{"compound": "YZrN2", "space_group": "R-3m", "method": "MACE-MPA-0 (machine-learned potential)", "C44 [GPa]": 136.8, "Voigt-Reuss-Hill Poisson ratio ν_VRH": 0.224, "longitudinal wave speed c_L in a polycrystal [km s⁻¹]": 7.631, "speed of sound (shear waves, polycrystal) [km s⁻¹]": 4.553, "θ_D from elastic constants [K]": 632.6}
{"compound": "In2GaAl2P5", "space_group": "No. 119", "method": "GFN1-xTB (tight binding)", "C44 [GPa]": 39.00, "Voigt-Reuss-Hill Poisson ratio ν_VRH": 0.308, "empirical Vickers hardness estimate [GPa]": 4.712, "longitudinal wave speed c_L in a polycrystal [km s⁻¹]": 5.587, "speed of sound (shear waves, polycrystal) [km s⁻¹]": 2.943, "θ_D from elastic constants [K]": 342.4}
{"compound": "potassium hexafluoroiodate (KIF6)", "space_group": "No. 148", "method": "PET-MAD-S 1.6 (machine-learned potential)", "C44 [GPa]": 6.90, "Voigt-Reuss-Hill Poisson ratio ν_VRH": 0.258, "longitudinal wave speed c_L in a polycrystal [km s⁻¹]": 3.038, "speed of sound (shear waves, polycrystal) [km s⁻¹]": 1.734, "θ_D from elastic constants [K]": 231.0}
{"compound": "Ga3Al3N4As2", "space_group": "No. 156", "method": "PET-OMat-S (machine-learned potential)", "C44 [GPa]": 56.47, "Voigt-Reuss-Hill Poisson ratio ν_VRH": 0.274, "empirical Vickers hardness estimate [GPa]": 8.787, "longitudinal wave speed c_L in a polycrystal [km s⁻¹]": 6.322, "speed of sound (shear waves, polycrystal) [km s⁻¹]": 3.526, "θ_D from elastic constants [K]": 477.5}
{"compound": "Ag2HfBr6", "space_group": "P-31m", "method": "vdW-DF2", "C44 [GPa]": 2.10, "maximum zone-centre phonon frequency ω_max of the modelled cell [cm-1]": 176.6, "Voigt-Reuss-Hill Poisson ratio ν_VRH": 0.361}
{"compound": "YRe2Ga2C", "space_group": "P4/mmm", "method": "MACE-MPA-0 (machine-learned potential)", "C44 [GPa]": 59.47, "Voigt-Reuss-Hill Poisson ratio ν_VRH": 0.328, "longitudinal wave speed c_L in a polycrystal [km s⁻¹]": 5.049, "speed of sound (shear waves, polycrystal) [km s⁻¹]": 2.555, "θ_D from elastic constants [K]": 342.5}
{"compound": "KAg3HfSe4", "space_group": "No. 215", "method": "GAM", "C44 [GPa]": 3.51, "Voigt-Reuss-Hill Poisson ratio ν_VRH": 0.387}
{"compound": "PbCd2SSe2", "space_group": "P3m1", "method": "LDA", "C44 [GPa]": 39.72, "Voigt-Reuss-Hill Poisson ratio ν_VRH": 0.304, "longitudinal wave speed c_L in a polycrystal [km s⁻¹]": 3.924, "speed of sound (shear waves, polycrystal) [km s⁻¹]": 2.082, "θ_D from elastic constants [K]": 244.7}